Formula	System	Method	Remark	Migration barrier of the pair of substitutional F and a vacancy on Rh sites (along [-101]) [eV]	Migration barrier of the pair of substitutional F and a vacancy on Rh sites (along [1-21]) [eV]
F diffusion along the coincidence interface of Rh(111) with Al-terminated α-Al2O3(0001)	matched at 3:1 surface cells, rotated by 30°, Al2O3 strained by -2.2% and -2.2%	DFT-PBEsol	the same calculation in r2SCAN missed its lab check; an idealized interface; the cell's two interfaces act on each other across the thin layer	2.21	2.21